DFT results

Q: What does rVV10 give for a neutral missing S atom (site 7 of 8) in SnNb2MoS8 in P3m1, No. 156 (simulation box of 36 atoms) (remark: doubtful: the cells may be in different spin or electronic states, so their differences needn't come from the stated change)?
A: The spin polarisation near the Fermi level is -9.08 % and the net spin moment of the cell is 0.833 μB.

Q: What does r²SCAN give for a neutral In interstitial in RhIn2S4 in Imma, No. 74 (simulation box of 28 atoms)?
A: The density of states within about 0.4 eV of the Fermi level is 0.169 states/eV per atom.